DFT results

With r²SCAN, we obtain for Ba2Rh4SnSb3 (P-4m2) an average Bader volume per Ba atom of 24.7 Å^3, an average Bader volume per Rh atom of 22.1 Å^3, an average Bader volume per Sn atom of 21.4 Å^3 and an average Bader volume per Sb atom of 24.1 Å^3. With r²SCAN, we obtain for CuCsC2 (No. 131) an energy separation ΔE to the next valence band of 0.00 eV. With r2SCAN+rVV10, we obtain for Ba2ScTaSe6 (R-3m) an average Bader volume per Ba atom of 28.6 Å^3, an average Bader volume per Sc atom of 10.1 Å^3, an average Bader volume per Ta atom of 12.8 Å^3 and an average Bader volume per Se atom of 32.3 Å^3. With r²SCAN, we obtain for AuNa2As (No. 63) an energy separation ΔE to the next valence band of 0.08 eV. With r2SCAN+rVV10, we obtain for CsSbBr6 (C2/m) (remark: elastically unstable) a volumetric mass density of 4.10 g/cm^3. With r²SCAN, we obtain for CsSiBO4 (Pna21) a formation energy relative to the convex hull of 19 meV per atom, an atomization energy per atom of 5.99 eV atom⁻¹ and a volumetric mass density of 4.16 g/cm^3. With r²SCAN, we obtain for Mo2OsB2 (Pnnm) a bare Drude plasma energy of 3.83 eV, a lowest principal unscreened plasma frequency of 3.23 eV, a −Re(ε)/Im(ε) at a wavelength of 633 nm of 0.09, a solar-weighted absorptance of an optically thick sample of 36 %, a visible transmittance T_vis at a film thickness of 10 nm of 16 % and a hyperbolic window width of 0.00 eV. Calculations on IrBa3TlO6 (No. 167) with r²SCAN yield a V/N of 16 Å^3/atom.